Formula; Space group; Functional; Result
ZrRhNiCu; Pmmm; HSE; lowest optical phonon frequency at Γ (imaginary shown as negative) 146.6 cm⁻¹
Au2GeSSe2; Cmc21; GW (G0W0 from r2SCAN); computed direct gap Eg,dir 1.980 eV